Pd<sub>2</sub>Sc<sub>3</sub>Mg, thin film exposing the (110) face, ~12 Å thick by vdW-DF-C09 -> work function 3.15 eV